Formula	Space group	System	Theory	Remark	Result	lab value
Rb₂Sb₃Te₆	C2/m	-	derived from Eliashberg theory (on r²SCAN's linear response, with PBEsol's spin-orbit correction)	-	pair-breaking current density in the absence of defects 0.00 MA/cm²	-
Ta₆SiC₃	P2₁/m	-	r²SCAN	-	enthalpy of formation -0.51 eV per atom	-
CdClF	R3̄m	-	r²SCAN+rVV10	-	density 4.93 g/cm3; decomposition energy (negative if stable) 4 meV/atom; cohesive energy per atom 3.15 eV per atom	-
zinc blende BeSe	F4̄3m	start: r²SCAN, carriers: electrons	G0W0@r²SCAN, with spin-orbit coupling where it matters, averaged at 300 K, over all directions	-	average electron effective mass me* from G0W0 0.35 m_0	-
CaSn2O4	Imma	-	r²SCAN	-	enthalpy of formation -2.07 eV per atom	-
VTiCsF₆	Imma	-	r²SCANh	-	magnetization M 0.44 μB per atom	-
AlTi₄	P2₁/m	-	r²SCAN	-	maximum on-site magnetic moment 0.57 μB; μ_0M_s 0.00 T; modulus of the electron spin polarization P(EF) 0.00 %	-
Sr₃Ge₂Sb₄	P2₁/c	-	r²SCAN+rVV10	-	enthalpy of formation -0.77 eV per atom	-
Cr₅Si	Cmmm	-	r²SCAN	-	rms Fermi velocity 1.59 10⁵ m/s; plasma frequency for light polarized along a 2.41 eV; plasma frequency along the b axis 1.25 eV; ωp,c 2.44 eV	-
LiCoPO4	Cc	-	r²SCAN+U	without LO-TO splitting	ω_max(Γ) 1089 cm^-1	-
Mg₄Se₃S	R3m	-	phonons at Γ and the response to a field (r²SCAN+rVV10)	-	static relative permittivity supplied to AMSET 6.5; effective polar optical phonon energy ħω_po 45 meV	-
Li₃SbO₄	P2/c	-	DD-RSH-CAM with spin-orbit coupling	-	calculated Eg^dir − Eg (DD-RSH-CAM) 0.18 eV	-
LaY3Se4	P63/mmc	-	r²SCAN+rVV10	-	average volume per atom 24.8 Å³/atom	-
Sr2Au3Bi	P21/m	-	GGA-PBEsol	-	modulus of rigidity 22 GPa; Young's modulus 59 GPa	-
ZrBa₆O₈	Fm3̄m	-	Boltzmann equation in r²SCAN	-	mean phonon Γ/ω at 600 K (r2SCAN BTE) 14.42 %	-
DyCo2Ge2	I4/mmm	-	r²SCAN	4f moments left out	maximum on-site magnetic moment 0.90 μB; μ_0M_s 0.00 T; modulus of the electron spin polarization P(EF) 0.00 %; ferromagnetic stabilization energy relative to the lowest competing magnetic order -28 meV per magnetic atom	-
GaZn₂NaSe₄	I4̄2m	-	r²SCAN	-	lattice thermal conductivity along the a axis at room temperature from the Boltzmann transport equation with r2SCAN 3.47 W/mK; phonon thermal conductivity along b at room temperature from r²SCAN Boltzmann transport calculations 3.47 W/mK; r2SCAN BTE lattice thermal conductivity along c at room temperature 3.13 W/mK; Λ50 at room temperature (phonon BTE, r2SCAN) 29.6 nm; isotopically pure average lattice thermal conductivity at room temperature (r2SCAN, BTE) 3.41 W/mK; Γ_4ph/Γ_total of heat-carrying phonons at room temperature (r2SCAN, BTE) 14.8 %	-
Al₂Mg₂Te₂Se₃	P3̄m1	-	an optimally tuned hybrid with spin-orbit coupling	-	calculated band gap 2.88 eV	-
pyrite-type CdSe₂	-	temperature: 300	GGA-PBEsol	-	κL along the c axis at room temperature from the phonon BTE with PBEsol 1.34 W/mK	-
Ta₂ZrC₃	P3̄m1	-	phonons alone in PBEsol, at 300 K	-	300 K mean free path of conduction electrons 6.1 nm	-
NaZn2InTe4	I-42m	-	r²SCAN+rVV10	-	magnetization M 0.00 μB per atom	-
GaZnLiSe₃	Cm	-	an independent-particle absorption spectrum (r²SCAN+rVV10, shifted to HSE06's gap)	-	calculated absorption onset offset E_onset − Eg 0.20 eV; birefringence at a wavelength of 589 nm 0.008; n at 589 nm 2.54	-
Bi₄Sb₃S	Pm	-	r²SCAN, intrinsic part, bands filled at 300 K	-	unconventional spin Hall conductivity (r²SCAN, spin polarisation along the spin flow) 283 ħ/e S/cm; intrinsic spin Hall conductivity calculated with r²SCAN 220 ħ/e S/cm	-
Ag2S	Cmcm	-	r²SCAN	-	density 6.73 g/cm3; decomposition energy (negative if stable) -46 meV/atom; cohesive energy per atom 3.02 eV per atom	Ag2S (P21/c): density 7.32 g/cm³ (293 K), cohesive energy 3.03 eV per atom (heats of formation)
ZnCu₆Ge	P6̄m2	-	r²SCAN	-	density 8.91 g/cm3; decomposition energy (negative if stable) 10 meV/atom; cohesive energy per atom 3.62 eV per atom; density of states at the Fermi energy 0.29 per eV per atom	-
Ti₂Si	I4/mcm	-	GGA-PBEsol	-	enthalpy of formation -0.73 eV per atom	-
SnCdCu₂Te₂S₂	C2	-	r²SCAN+rVV10, at 300 K with vibrations	-	vibrationally corrected r²SCAN volume at room temperature 25.23 Å³/atom	-
InCuTeS	Cc	temperature: 300	Boltzmann equation in the hybrid HSE06	-	direction-averaged lattice thermal conductivity κ_lat at room temperature from the HSE06 phonon BTE 5.52 W/mK; phonon thermal conductivity κph in the direction where it is lowest, from the Boltzmann equation with HSE06 at room temperature 4.86 W/mK; κL anisotropy (max/min) at room temperature from the HSE06 phonon BTE 1.30; average frequency-normalised phonon broadening at room temperature at the HSE06 level 2.4 %; wave-like tunneling fraction of κL at room temperature from the Boltzmann transport equation with HSE06 1.40 %	-
body-centered cubic Au	-	-	Meep, on r²SCAN	-	wire-grid ER (365 nm) 14.8 dB; transmittance of the wire-grid polarizer at 365 nm 60 %	-
AlInP₂(1 1 3) slab	P4̄m2	-	r²SCAN	-	surface formation energy 1.02 J/m2	-
Al₁₆Pd₃Y₄(1 0 1) slab	P4/mmm	-	GGA-PBEsol	-	E_vac − EF 4.18 eV	-
wurtzite-derived Zn₂PN₃	-	-	Boltzmann equation in r²SCAN	-	fraction of the phonon thermal conductivity carried by interband tunneling at room temperature (r2SCAN BTE) 1.00 %; max-to-min anisotropy ratio of the phonon thermal conductivity at room temperature from r²SCAN BTE calculations 1.26; 300 K lattice thermal conductivity (LTC) in the lowest-κ direction from r2SCAN Boltzmann transport calculations 26.75 W/mK; mean phonon Γ/ω at room temperature (r2SCAN BTE) 1.10 %; r2SCAN direction-averaged lattice thermal conductivity κL at room temperature 30.0 W/mK	-